Calculated properties

Within r2SCAN, cleavage along the (10-10) plane of indium phosphide (space group No. 186) (WZ, layer spacing at cut 2.41 Å, both faces In–P terminated) is found to have a cleavage stress σ at an opening of 0.15 Å (unrelaxed) of 7.62 GPa, a cleavage stress σ at an opening of 0.3 Å (unrelaxed) of 11.7 GPa, a cleavage stress σ at an opening of 0.45 Å (unrelaxed) of 13.4 GPa, a cleavage stress σ at an opening of 0.6 Å (unrelaxed) of 13.8 GPa, a cleavage stress σ at an opening of 0.8 Å (unrelaxed) of 12.9 GPa and a cleavage stress σ at an opening of 1.05 Å (unrelaxed) of 10.7 GPa.
Within r²SCAN+rVV10, the W(110)/wz-Al₀.₆₇Sc₀.₃₃N(0001)/W(110) heterostructure under short-circuit conditions (8 cation planes thick, ordered alloy with zigzag chains of the rarer cation, bcc W strained to fit the film, abrupt single-domain model, with 2/3 N added for each outermost cation at its top interface, polarized toward the top interface, planes counted from the interface that the polarization points away from) (remark: not checked against measurements) is found to have an average atoms-in-molecules (AIM) charge per cation in cation layer 7 of 2.23 e and an average atoms-in-molecules (AIM) charge per cation in cation layer 8 of 2.21 e.
The reaction Cu* + 2 HCl(g) + 2 NH3(g) → Cu vacancy holding 2 H + CuCl2(NH3)2(g) at a top Cu atom (originally bonded to 3 O) on clean CuO(111) (surface unit cell of 1.39 nm²) was studied in HSE06-D3(BJ)//r²SCAN+rVV10 (remark: not checked against measurements; another spin state is close in energy; r2SCAN+rVV10 distorts this crystal's cell), where its overall reaction energy, normalised to the number of atoms removed equals -2.65 eV.
Within r²SCAN molecular dynamics, the recoil ejection of HfF4 from the surface of fluorinated monoclinic HfO2(-111), with 18.3 F per nm², then modified (O replaced by 2 F: 2.3 per nm²) (HfF₄ incl. shared ligands, outward surface-normal kick, 3 Hf-F, 2 F-Hf surface bonds, Hf 1.52 Å below the top atom, 1.31 nm² cell, 0 K) (remark: not checked against measurements; may be off, as the trajectory didn't conserve energy well) is found to have a kinetic energy left in the outward centre-of-mass motion of HfF₄ once free of the surface, estimated for a recoil of 10.42 eV of 0.18 eV.
An O atom (bonded to 1 In, 1 Ga and 1 Zn; to 1 In, 1 Ga and 2 Zn without the defect; 3.20 Å from the defect) at an O vacancy with one H 3.7 Å away (charge -1; as H on metal; the missing O was bonded to 1 In, 1 Ga and 2 Zn; the metals nearest to the vacant site are Zn at 1.6 Å, In at 2.0 Å, In at 2.2 Å, Zn at 2.3 Å and Ga at 3.0 Å) in amorphous In-Ga-Zn oxide (In:Ga:Zn = 4:2:3) was studied in r2SCAN (remark: not checked against measurements; a learned potential made the glass; it may ionize in a larger cell; metals trap two of the electrons, and in HSE06 such forms are almost never as stable as charge +1; without the cell's charged background, about 0.2 eV higher per unit of positive charge; with the core hole its sign may differ), where its initial-state ΔBE(O 1s) vs. the O mean in the defect-free film equals -0.51 eV and its defect-induced initial-state shift in the O 1s binding energy of the same atom equals -0.40 eV.
An ordered monolayer of the thiol C4H10S (R-SH → RS* + H*, R = butyl, H* on a surface anion) on clean RuO₂(110) surface (3.4 × 10¹⁴ molecules/cm², 2 per cell) was studied in r²SCAN+rVV10 on rev-vdW-DF2 geometries (remark: this kind of calculation missed its lab check; r2SCAN+rVV10's magnetism here may be an artefact; such changes were mostly too negative; without spin, though the layer may be magnetic), where its WF shift vs. uncoated substrate equals -0.75 eV.
Si(CH₃)F₂–OSiH₃ + HF (aqueous Si–O cleavage, low-k organosilicate cluster model) (3 additional explicit water molecules, 1 M etchant, associative pathway, not the lowest path found) was studied in ωB97M-V/SMD//B3LYP-D4 (remark: this method missed its lab check), where its Gibbs free energy barrier at 25 °C (largest rise from the reactants or any preceding minimum) equals 55.3 kJ mol⁻¹.
Within LDA, rock salt ZnO with Ga on 8.33% of the cation sites and compensating vacancies on 4.17% of the cation sites (stress-free, one quasi-random Zn42Ga4O48 cell) (remark: the same calculation in r2SCAN+rVV10 missed its lab check) is found to have an energy relative to the wurtzite phase of 154.8 meV per formula unit.
Within RPBE, a stepped Ni(100) surface with a single Zn adatom at a close-packed step is found to have a distance to the closest Ni atom at the foot of the step of 2.49 Å, an atoms-in-molecules (Bader) charge at the step foot of 0.23 e and a magnitude of the Hirshfeld spin moment at the step's foot of 0.06 Bohr magnetons.
a (211)-oriented strontium oxide surface (space group No. 225) (15.8 Å thick slab, stepped cut, 7.30 × 8.94 Å surface cell) was studied in r2SCAN (remark: may depend on the slab's thickness; may be a surface state), where its ionization energy from the highest occupied level equals 3.46 eV.
Within HSE06 ΔSCF on r²SCAN geometries, a Ga atom (neighbours O at 1.84, 1.92, 1.96 and 2.21 Å; H at 1.58 Å; nearest metal Ga at 3.14 Å; 1.58 Å from the defect) at an O vacancy holding two H (charge 0; as two H on metals; the missing O was bonded to 2 In and 1 Ga; nearest metals Ga at 1.9 Å, Ga at 2.7 Å, In at 2.9 Å, Ga at 3.2 Å and In at 3.3 Å) in amorphous In-Ga oxide (In:Ga = 1:2) (remark: not checked against measurements; a learned potential made the glass) is found to have an EB(Ga 2p) − ⟨EB(Ga 2p, defect-free film)⟩ of -0.80 eV.
the reaction Cu(hfac)(cod)* → Cu(cyclo[CCH2CH2CHCHCH2CH2CH])(hfac)* + H* on Al-terminated θ-CuAl2(001) precovered with 1.6 CH3CH(CH2)CH3 per nm² (1.83 nm² cell, cod: 1,5-cyclooctadiene, hfac: hexafluoroacetylacetonate) was studied in rev-vdW-DF2 (remark: this method missed its lab check on clean surfaces' barriers; the layer has a lower arrangement that the search missed; the barrier may be too high, as the path starts above the reactants' lowest state; the barrier may be too low, as DFT didn't follow the whole path), where its ETS relative to the gas-phase reactant equals -2.38 eV.
The indium–iron complex (In(Ga)–Fe(Ga)) in beta-gallium oxide (space group No. 12) (charge 0, spin 5/2, on the Ga site with 6 O at a mean 2.00 Å and the Ga site with 6 O at a mean 2.00 Å, about C1 symmetry, nucleus: Ga with 4 O at 1.82 to 1.85 Å, 3.35 Å from the atom with the most spin) was studied in PBEsol on HSE06 geometries (remark: the isotropic part lacks core polarization), where its isotropic hyperfine parameter a(⁶⁹Ga) equals 12.1 MHz and its anisotropic part (A∥ − a_iso)/2 of the ⁶⁹Ga hyperfine interaction equals 1.09 MHz.
Within r²SCAN + T-matrix and Boltzmann transport, a potassium-on-indium substitution (K(In)) in indium gallium zinc oxide (space group No. 160) (ordered approximant, 1e20 defects/cc, each with charge -2, excl. free-carrier scattering, directional avg.) (remark: this method missed its lab check on dopants that give free carriers; the real, disordered material conducts heat much less well) is found to have a lattice thermal conductivity κL at 300 K in the mass-only approximation for defect scattering of 22.6 W/(m K).
Within optB88-vdW//rev-vdW-DF2, F loss from SiClF₂* to give SiClF* and F* on the Si-terminated (210) facet of HfSi (axis convention b < c < a) (remark: not checked against measurements) is found to have a ΔrE for separately adsorbed species of 0.01 eV.
Within transition-state theory on HSE06-D3(BJ)//r²SCAN+rVV10 with a ωB97M-V cluster correction, the etch step (*N)3Si(NH2) + HF(g) + H2O(g) → (*N)3SiF + H2O(g) + NH3(g) (HF replacing NH2, with H2O as the proton's relay) on β-Si₃N₄(10-10) slab capped with 4.5 NH₂/nm² and 4.5 NH/nm² (1.32 nm² supercell) (remark: r2SCAN+rVV10 missed its lab check on barriers; a proton is already shared or passed in the adsorbed state) is found to have a log10 of the rate constant in s⁻¹ for reaction from the adsorbed state at 25 °C of -0.1, a log10 of the rate constant in s⁻¹ for reaction from the adsorbed state at 250 °C of 6.0 and a log10 of the rate constant in s⁻¹ for reaction from the adsorbed state at 600 °C of 9.3.
A potassium-on-carbon substitution (K(C)) in 4H-silicon carbide (4H structure, defects on C(h) at 1 × 10²⁰ cm⁻³, charge +1, 2 unpaired spins, phonon scattering by carriers excluded, 300 K, BTE-RTA) was studied in PBEsol (partly with r²SCAN force constants) + T-matrix and Boltzmann transport (remark: the same calculation in r2SCAN missed its lab check on dopants that give free carriers; the defect's scattering is probably a little low; leaves out scattering by the defect's spin or reorientation; from a small supercell, whose images affect the defect strongly; sensitive to a small gap between the defect's levels), where its phonon frequency f_50 at 50% of the accumulated κph equals 2.6 THz and its phonon MFP Λ at κ_cum/κL = 50% equals 420 nm.
Interstitial N next to interstitial N in wurtzite AlN (space group P63mc) (charge -1, spin 1/2, about C1 symmetry, nucleus: N with 1 N at 1.33 Å and 3 Al at 1.90 to 2.04 Å, part of the defect and with the most spin) was studied in HSE06, where its integrated p spin density inside the atomic PAW sphere equals 0.352 electrons.
Within r2SCAN, interstitial hydrogen in amorphous indium gallium tin oxide (In:Ga:Sn = 4:1:1) (q = +1, hydroxyl site: O coordinated by Ga (2.03 Å), In (2.11 Å), In (2.19 Å), next O 1.66 Å away from H) (remark: a learned potential made the glass; this method's wavenumbers just missed their lab check) is found to have an O-H stretching vibration wavenumber without anharmonic correction of 3094 cm-1, a d_O-H of 0.994 Å and a Bader charge on H of 0.63 e.
An O atom (bonded to 2 In and 1 Ga at 1.86 to 2.09 Å) in amorphous In-Ga-Zn-O (In:Ga:Zn = 2:3:1) (defect-free, melt-quenched sample 5) was studied in r²SCAN with semicore states (remark: such values missed their lab check; a learned potential made the glass), where its C_Q(¹⁷O) equals 5.83 MHz.
a single Ti adatom at a close-packed step of Ir(100) was studied in transition-state theory on PBEsol with r²SCAN+rVV10's prefactor (remark: the same calculation in r2SCAN+rVV10 missed its lab check on barriers), where its hop frequency per pathway on the terrace at 25 °C equals 0.00018 s⁻¹, its hop frequency per pathway on the terrace at 100 °C equals 0.33 s⁻¹, its hop frequency per pathway on the terrace at 250 °C equals 1800 s⁻¹ and its hop frequency per pathway on the terrace at 400 °C equals 210000 s⁻¹.
A Zn atom (bonded to 4 O; 2.37 Å from the defect) at interstitial H (charge -1; as a hydroxyl; nearest metals Zn at 2.3 Å, Zn at 2.4 Å, Zn at 2.6 Å, Zn at 2.7 Å and Ga at 3.0 Å) in amorphous Ga-Zn mixed oxide with a molar Ga-to-Zn ratio of 1:2 was studied in HSE06 on r²SCAN geometries (remark: such values missed their lab check; a learned potential made the glass; metals trap two of the electrons, and in HSE06 such forms are almost never as stable as charge +1; includes a lasting rearrangement of the glass), where its ⁶⁷Zn C_Q equals 16.5 MHz.
A vacancy of W next to interstitial H in 2H-WS2 (space group P63/mmc) (2H polytype, at the measured lattice, charge 0, Cs symmetry, local vibrational mode: the 3rd highest of 3, a bend or wag of H across its bond to S) was studied in PBEsol, where its harmonic frequency equals 620 cm-1.
The etch step (*O)2SiF2 + HF(g) + NH3(g) → (*O)SiF3 + *OH + NH3(g) (HF breaking the Si-O back bond, with NH3 as the proton's relay) on F-covered SiO₂(0001) (α-quartz, 9.7 F/nm²) (1.44 nm² supercell) was studied in transition-state theory on HSE06-D3(BJ)//r²SCAN+rVV10 (remark: r2SCAN+rVV10 missed its lab check on barriers; a barrierless path may exist; a higher saddle may lie on the way; the products lie above the transition state; the saddle covers only a later part of the step), where its log10(k/s⁻¹) for barrier crossing from the start of the reaction path at 25 °C equals 10.7, its log10(k/s⁻¹) for barrier crossing from the start of the reaction path at 250 °C equals 11.6 and its log10(k/s⁻¹) for barrier crossing from the start of the reaction path at 600 °C equals 12.1.
Cleavage along the (11-20) plane of zinc (space group No. 194) (bulk interplanar distance at the cut d = 1.30 Å) was studied in r²SCAN+rVV10 on r²SCAN geometries (remark: not checked against measurements), where its unrelaxed work of separation (both surfaces combined) equals 3.08 J m-2 and its maximum traction under rigid separation (estimated at the r2SCAN peak-traction opening) equals 17.8 GPa.
Within detailed balance with unit sticking on optB88-vdW//rev-vdW-DF2, C2H4 adsorbed on Al/Ru-terminated RuAl(110) (remark: the same calculation in rev-vdW-DF2 missed its lab check on binding energies) is found to have a log10(k_des/s⁻¹) at 200 °C of 3.5, a log10(k_des/s⁻¹) at 300 °C of 5.8 and a log10(k_des/s⁻¹) at 400 °C of 7.3.
Within rev-vdW-DF2, the reaction P(CH₃)₂* → PCH₃* + CH₃* on Al/Cu-terminated η2-CuAl(001) (axes b < c < a) (remark: not checked against measurements) is found to have a ΔrE for separately adsorbed species of -0.13 eV.
A chromium-on-tin substitution (Cr(Sn)) in rutile tin dioxide (space group No. 136) (charge -1, spin 3/2, about D2h symmetry, nucleus: Sn with 6 O at 2.04 to 2.09 Å, 3.68 Å from the atom with the most spin, mean of 4 alike) was studied in PBEsol on HSE06 geometries (remark: not a gapped ground state in this method; the isotropic part lacks core polarization), where its a_iso(¹¹⁹Sn) equals -122 MHz and its ¹¹⁹Sn dipolar hyperfine coupling T (A∥ = a_iso + 2T) equals -1.09 MHz.
Within DLPNO-CCSD(T)/CBS//B3LYP-D4 plus ωB97M-V/SMD solvation, the reaction of HF with In(OH)₂(H₂O)–PH₂ (model compound for InP) that cleaves the In–P linkage in aqueous solution (no additional explicit waters, 1 M etchant, path with the incoming group binding the metal first) (remark: this method missed its lab check; the metal has fewer neighbors than in many solids, so may react far more easily than its film; the metal may hold too few waters; ωB97M-V's barriers on metals are below measured ones) is found to have a per-bond log10 TST rate (rate in s⁻¹) for 1 M etchant at T = 25 °C of -6.8.
the reaction IrCl(CO)3* → IrCl(CO)2* + CO* on Si-terminated IrSi(011) (axes b < a < c) precovered with 3.8 N(CH3)2 per nm² (1.57 nm² surface supercell) was studied in rev-vdW-DF2 (remark: this method missed its lab check on clean surfaces' barriers; it may split as it lands; the saddle has no imaginary mode on a rigid slab), where its reaction barrier measured from the adsorbed reactant equals 0.00 eV.
Ca on Al's site next to La on Al's site in α-Al2O3 (space group R-3c) (charge 0, spin 1/2, about C1 symmetry, nucleus: Al with 6 O at 1.86 to 1.99 Å, 1.86 Å from the atom with the most spin) was studied in r²SCAN on HSE06 geometries (remark: the sign means little, as η is near 1), where its quadrupole coupling constant CQ(²⁷Al) equals -2.86 MHz.
AlAs (F-43m) with Zn on 1.56% of the Al sites (3.4×10²⁰ cm⁻³) (periodic array of neutral dopants, at the undoped r2SCAN lattice, no spin-orbit coupling) was studied in TASK on r²SCAN geometries (remark: the same calculation in HSE06 missed its lab check), where its optical hole mass with EF shifted rigidly in the undoped host bands to give the same hole count equals 0.539 m0 and its bare plasma frequency ωp of the pristine host under rigid-band p-type doping to the same carrier density equals 0.934 eV.